Calculated properties

Within LDA, NbSiC2 (space group P63mc, no. 186) is found to have a DOS within ~0.4 eV of E_F of 0.404 states/eV per atom.

Within r²SCAN, ZrTaN2 (space group C2/m, no. 12) is found to have a DOS within ~0.4 eV of E_F of 0.325 states/eV per atom.

Within PBEsol, ZrAlFe4 (space group Pmma, no. 51) (periodic 2/2 multilayer) is found to have a DOS within ~0.4 eV of E_F of 0.868 states/eV per atom, a near-E_F spin polarization of -4.16 % and a highest spin magnetic moment among all atomic sites of 1.735 μ_B.

Within rVV10, LiInAu2B4C4 (space group P-3m1) (2 + 2 superlattice) is found to have a DOS within ~0.4 eV of E_F of 0.304 states/eV per atom.

hcp Sc (space group P63/mmc) was studied in PBE, where its DOS within ~0.4 eV of E_F equals 1.761 states/eV per atom.

Within optB88-vdW, Cd2MnNiO4 (space group P3m1, no. 156) (periodic 2/2 multilayer) (remark: not the ground state) is found to have a DOS within ~0.4 eV of E_F of 0.382 states/eV per atom, a near-E_F spin polarization of -38.27 % and a highest spin magnetic moment among all atomic sites of 4.294 μ_B.

Mn2NiCuBiSb (space group P-4m2, no. 115) (periodic 2/2 multilayer) was studied in PBEsol, where its DOS within ~0.4 eV of E_F equals 0.370 states/eV per atom, its near-E_F spin polarization equals -4.59 % and its highest spin magnetic moment among all atomic sites equals 3.871 μ_B.

Pb4MnFeSe4Te2 (space group P3m1, no. 156) (periodic 1/1 multilayer) was studied in PBE, where its DOS within ~0.4 eV of E_F equals 0.410 states/eV per atom, its near-E_F spin polarization equals -39.22 % and its highest spin magnetic moment among all atomic sites equals 4.107 μ_B.

Ta4Nb2C3N3 (space group P-62m, no. 189) (periodic 2/2 multilayer) was studied in r2SCAN+rVV10, where its DOS within ~0.4 eV of E_F equals 0.465 states/eV per atom.

Nb2Ta2S3Te3Se2 (space group P3m1) was studied in rVV10, where its DOS within ~0.4 eV of E_F equals 0.767 states/eV per atom.

Within LDA, ordered NiSi0.25Ge0.75 (space group Pm, no. 6) is found to have a DOS within ~0.4 eV of E_F of 0.329 states/eV per atom.

Mg2Zn2SSeTe2 (space group P4mm, no. 99) (periodic 1/1 multilayer) was studied in PBE, where its DOS within ~0.4 eV of E_F equals 0.128 states/eV per atom.

PtSeTe (space group P3m1, no. 156) was studied in PBE, where its DOS within ~0.4 eV of E_F equals 0.319 states/eV per atom.

Ti2InN (space group P63/mmc) was studied in PBEsol, where its DOS within ~0.4 eV of E_F equals 0.520 states/eV per atom.

TiTaRu2 (space group P4/mmm, no. 123) was studied in r²SCAN (remark: doubtful), where its DOS within ~0.4 eV of E_F equals 0.645 states/eV per atom.

Within revPBE, YNi2 (space group Fd-3m, no. 227) is found to have a DOS within ~0.4 eV of E_F of 0.662 states/eV per atom.

Within PBE, W6ReMo (space group Pmmm, no. 47) (periodic 2/2 multilayer) (remark: doubtful: differences from other cells or methods may come from unequal k-meshes, smearings or other settings) is found to have a DOS within ~0.4 eV of E_F of 0.635 states/eV per atom.

ordered WSi0.5Ge0.5 (space group Pmm2, no. 25) was studied in r²SCAN, where its DOS within ~0.4 eV of E_F equals 0.327 states/eV per atom.

TaWSe4 (space group P-6m2, no. 187) was studied in PBE, where its DOS within ~0.4 eV of E_F equals 0.362 states/eV per atom.

simple hexagonal tin was studied in PBEsol, where its DOS within ~0.4 eV of E_F equals 0.490 states/eV per atom.

Within PBE, rock-salt hafnium nitride is found to have a DOS within ~0.4 eV of E_F of 0.304 states/eV per atom.

Within r²SCAN, Hf2Zr2CN3 (space group C2/m, no. 12) (periodic 2/2 multilayer) is found to have a DOS within ~0.4 eV of E_F of 0.268 states/eV per atom.

Ni2AgSn (space group Fm-3m, no. 225) was studied in r²SCAN, where its DOS within ~0.4 eV of E_F equals 0.525 states/eV per atom.

Ag2Ga2SeSTe2 (space group P3m1, no. 156) (periodic 1/1 multilayer) was studied in PBEsol, where its DOS within ~0.4 eV of E_F equals 0.369 states/eV per atom.